## diamond (C), Si_C–B_C pair, charge 0, spin 1/2, about C3v symmetry, nucleus: C with 3 C at 1.53 to 1.55 Å and 1 B at 1.54 Å, 1.54 Å from the atom with the most spin, mean of 3 alike
PBEsol on HSE06 geometries results
A_iso(¹³C): 0.30 MHz
dipolar ¹³C hyperfine coupling constant T (A∥ = a_iso + 2T): 5.03 MHz
N↑ − N↓ in the atom's Voronoi cell: 0.037 electrons

## 3C-SiC, Mg_Si center, 3C polytype, charge 0, spin 1, about C3v symmetry, nucleus: C with 3 Si at 1.82 Å and 1 Mg at 2.04 Å, 3.44 Å from the atom with the most spin
r2SCAN on HSE06 geometries results
remark: in a test radical the isotropic part was over 25% off the all-electron value
A_iso(¹³C): -1.16 MHz
dipolar ¹³C hyperfine coupling constant T (A∥ = a_iso + 2T): -0.48 MHz